DFT results

## Ga2Si16W9 in P1, pair in the far arrangement
PBE results
shortest Ga–Ga distance: 4.215 Å

## GaGe8Sn7 in Cm, near configuration
PBEsol results
shortest Ga–Ga distance: 4.202 Å